Simulation summary

Task: estimate the PBEsol result for orthorhombic U3O8 (100) in #65 (film 6.9 angstroms in thickness).
Answer: largest local magnetic moment (spin contribution) 0.615 Bohr magnetons

Task: estimate the rVV10 result for a free-standing 2D crystal of monoclinic Pt2Se3Te in #12 (2 ML).
Answer: E_vac − E_VBM 4.86 eV